Computed values

We ran r²SCAN+rVV10 on Janus monolayer SiGeTe2 of SnS type with Si–Te in the top sublayer and Ge–Te in the bottom sublayer (uniform P reversal with clamped lattice, s the all-atom path length) (remark: not checked against measurements; the gap closes away from the polar form, so it's sensitive to the k-mesh; the gap closes, so it's sensitive to the k-mesh) and found that its E(s = 0.08 Å) − E(s = 0) is 11.9 meV per 4-atom cell, its E(s = 0.17 Å) − E(s = 0) is 43.2 meV per 4-atom cell, its E(s = 0.26 Å) − E(s = 0) is 75.2 meV per 4-atom cell, its E(s = 0.37 Å) − E(s = 0) is 99.6 meV per 4-atom cell and its E(s = 0.46 Å) − E(s = 0) is 105.0 meV per 4-atom cell.